Calculations on the reaction O-Sn(tBu)(NMe2)2* + NH3 → O-Sn(tBu)(NH2)(NMe2)* + HNMe2 (co-reactant's ligand exchange; following O-H* + Sn(tBu)(NMe2)3 → O-Sn(tBu)(NMe2)2* + HNMe2; the grafted Sn is bonded to one O of the surface) on α-cristobalite SiO2(101) slab with 4.9 single Si–OH groups per square nanometer of surface (1.63 nm² cell) with transition-state theory on HSE06-D3(BJ)//r2SCAN+rVV10 (remark: r2SCAN+rVV10 missed its lab check on barriers; a lower path may exist) yield a log10(k/s⁻¹) from the adsorbed state at 300 °C of 3.5 and a log10(k/s⁻¹) from the adsorbed state at 400 °C of 4.7.